Calculated properties

The reaction HCl(g) → Cl(surface) + 1/2 H2(g) on NiAl(110) + 1.1 Cl/nm² (adsorbed on the bare surface) (0.92 nm² supercell) was studied in RPBE//r2SCAN+rVV10 (remark: r2SCAN+rVV10 missed its lab check), where its average reaction energy from zero to this coverage equals -0.50 eV.
Within LDA, monoclinic Hf0.5Zr0.5O2 (P21/c) (lattice-matched to the polar phase's (101) plane under +2% biaxial strain, own minimum-energy orientation, cation disorder from a single Hf16Zr16O64 SQS) (remark: not checked against measurements) is found to have an average low-frequency dielectric constant at constant strain of 18.8, a static permittivity normal to the film (at fixed strain, with its long axis at about 45° to the film's normal, its twofold axis in the film's plane and the normal within its obtuse angle) of 20.6, a mean optical dielectric constant of 5.30, a smallest principal component of the clamped static dielectric tensor of 16.7, an intermediate principal value of the clamped static dielectric tensor of 18.5 and a maximum principal value of the clamped static dielectric tensor (constant strain) of 21.3.
wurtzite AlN with B on 25% of the cation sites, with the dopants confined to every second basal plane (stress-free, Al36B12N48 cell, single domain) was studied in LDA (remark: not checked against measurements), where its elastic constant C11 equals 389 GPa, its elastic constant C12 equals 136 GPa, its elastic constant C13 equals 127 GPa, its elastic constant C33 equals 423 GPa and its elastic constant C44 equals 125 GPa.
Within r2SCAN-D4/SMD//B3LYP-D4, the breaking of the silicon-silicon bond in SiH2(OH)-SiH2OH (a molecular model of silicon) by liquid water (3 additional explicit water molecules, pure water, associative mechanism) (remark: this method missed its lab check; in ωB97M-V/SMD it lies below a neighboring minimum, so is no barrier from that side) is found to have a free energy of TS1 with respect to the isolated reactants at 25 °C (Si–O formation with 2 H transfers) of 67.4 kJ mol⁻¹.